Calculated properties

| formula | case | theory | remark | substitution energy of Ga for Si (Ga referenced to gas-phase GaH3 minus 3/2 H2, Si to solid Si) [eV] | impurity segregation energy, E(this site) − E(same site type 4.9 Å deep) [eV] |
|---|---|---|---|---|---|
| Ga in place of one Si atom 0.3 Å below the Ni/Si-terminated NiSi(111) surface | axes b < a < c | r2SCAN+rVV10 on rescaled rev-vdW-DF2 geometries | the same calculation in rev-vdW-DF2 missed its lab check on pure metals | -1.67 | -0.35 |